Calculated properties

GFN1-xTB (tight binding) predicts that 3R-MoSeS (remark: doubtful: it relaxed to a cell whose proportions differ from the given one's by over 8%) has a bulk modulus of 50 GPa.
EAM (force field) predicts that the (110) surface of AgCu (space group P4/nmm) (4.0 Å film) has a surface energy of 1.23 J/m2.